rhombohedral CaI₂ (R3̄m), sulfur replacing iodine, 1 in every 24 substituted; r2SCAN; total spin moment per cell: 1 Bohr magnetons
orthorhombic WAu₅ZnPd (Fmm2); r2SCAN (remark: doubtful: the cell and its end members may not have kept one structure); alloy formation enthalpy from the Fmmm parent compounds WAu₅Pd₂ and WAu₅Zn₂: -22.42 meV/atom
monoclinic AgGa₂S₃I (Cm), nitrogen replacing sulfur (next to 2 Ag and 2 Ga), 1 in every 15 substituted; LDA; total spin moment per cell: 0.964 Bohr magnetons; largest local magnetic moment (spin contribution): 0.356 Bohr magnetons
monoclinic La₆CO₅ (0 1 0) (C2/m), 16.4 Å thick; HISS; WF: 2.7 eV
La3CuAl3Si2 (P31m), neutral Al vacancy, 27-atom cell, from the pure elements; MS0 (remark: doubtful: it includes the strain energy of another functional's geometry); formation energy E_f: 1.2 eV
monoclinic PdCuBr₆ (C2/m); LDA (remark: doubtful: it includes the strain energy of another functional's geometry); E_form: -0.6 eV atom⁻¹
monoclinic CrPd₃Au₂ (P2/m), vanadium replacing chromium, 1 in every 4 substituted; r2SCAN; near-Fermi-level density of states (DOS, window half-width ≈ 0.4 eV): 0.751 states/eV per atom; spin polarization near EF: -1.65 %; total spin moment per cell: 1.977 Bohr magnetons; largest local magnetic moment (spin contribution): 3.633 Bohr magnetons
tetragonal YAuGa₆ (P4/mmm), platinum replacing gold, 1 in every 4 substituted; SOGGA11; near-Fermi-level density of states (DOS, window half-width ≈ 0.4 eV): 0.285 states/eV per atom
orthorhombic Fe₁₂B₅Si (Immm), neutral vacant iron site (14-fold site), 36-atom supercell, elemental reference states; SevenNet-l3i5 (machine-learned potential); formation energy E_f: 1.6 eV
orthorhombic ordered Zr₃Al₀.₅Ga₀.₅Se (Amm2); LDA; near-Fermi-level density of states (DOS, window half-width ≈ 0.4 eV): 0.643 states/eV per atom
monoclinic Zn₂PbGeAs₄ (C2); LDA; calculated E_gap: 0.0 eV
monoclinic NbVO₅ (0 1 0) (P2₁/m), 9.2 Å thick; CHGNet 0.3.0 (machine-learned potential); surface energy σ: 0.4 J/m^2
tetragonal TiNi₂Si₃ (1 0 1) (I4/mmm), 3.7 Å thick; r²SCAN+rVV10 (remark: doubtful: it includes the strain energy of another functional's geometry); surface energy σ: 2.2 J/m^2
ZrTi3V6Ir2 (R3m); PET-MAD-S 1.6 (machine-learned potential); E_form: -0.4 eV atom⁻¹
monoclinic NiV₂O₆ (0 0 1) (C2/c), 10.6 Å thick; r2SCAN; valence band maximum below the vacuum level: 7.9 eV
trigonal Na₃ScBr₆ (P3̄1c); HSE12; calculated minimum direct energy gap: 5.356 eV
tetragonal ScTiPd₂ (P4/mmm), neutral vacant titanium site, 32-atom supercell, elemental reference states; PET-OMAD-S (machine-learned potential); formation energy E_f: 1.5 eV
orthorhombic Rb₂CdPb (Cmcm), neutral vacant lead site, 32-atom supercell, elemental reference states; PBEsol (remark: doubtful); formation energy E_f: 1.2 eV
MgIrLiZn (F222); LDA; near-Fermi-level density of states (DOS, window half-width ≈ 0.4 eV): 0.325 states/eV per atom
monoclinic Nb₄W₃ (0 1 0) (Cm), 8.0 Å thick; EV93; near-Fermi-level density of states (DOS, window half-width ≈ 0.2 eV): 0.996 states/eV per atom
V2W2CN3 (Fmm2); OFR2; near-Fermi-level density of states (DOS, window half-width ≈ 0.4 eV): 0.306 states/eV per atom
PdGeBi (C2/m), (100) surface, 8.8 Å film; r2SCAN; near-Fermi-level density of states (DOS, window half-width ≈ 0.2 eV): 0.354 states/eV per atom
tetragonal CaBiO₂I (I4mm); r2SCAN; lattice constant a: 3.994 angstrom; c-axis lattice parameter: 13.51 angstrom
trigonal ordered In₀.₂₅Al₀.₇₅As₀.₅Sb₀.₅ (112̄0) (P3m1), 10.6 Å thick; LDA; valence band maximum below the vacuum level: 5.0 eV